Computed values

At the rVV10 level, C$_{6}$H$_{8}$N$_{10}$O$_{10}$ in P$\bar{1}$ (+0.5% biaxial strain in the (001) plane) (remark: doubtful: the cell may not be fully relaxed) shows a hole mass (harmonic mean over directions) of 2.694 m_e and an energy relative to the unstrained cell of 0.154 meV/atom.